According to r2SCAN on r2SCAN+rVV10 geometries, a surface Hf atom (bonded to 7 O, and to Cl of the adsorbate; 3.8 Å below the adsorbate-free surface's top heavy atom) beside intact adsorbed BCl3 on amorphous HfO$_2$ bearing 6.7 fluorine atoms per square nanometer (surface coverage 0.84 nm⁻²) (remark: one small patch, and a learned potential made the glass; the surface is metastable, as it has a lower form) has a Hf Bader charge (ground state) of 2.65 e and a final-state Bader charge of Hf, including the core-hole charge of 2.76 e.